According to DFT (r2SCAN), PrNi2Si2 (I4/mmm) has an interband ε2 (3 eV) of 10 and an interband ε2 (5 eV) of 9.3.
According to DFT (r2SCAN), Y2CuZn (Fm-3m) has an interband ε2 (3 eV) of 9.1 and an interband ε2 (5 eV) of 6.2.
At the DFT (r2SCAN) level, Ca6Sn2P (P-62m) shows a states at Fermi level with spin-orbit coupling of 0.38 per eV per atom.
At the DFT (r2SCAN) level, tetragonal Ni1 P2 Rh1 Sr1 (No. 119) shows a permittivity at 633 nm (ε1) of -2.1 and a permittivity at 633 nm (ε2) of 6.5.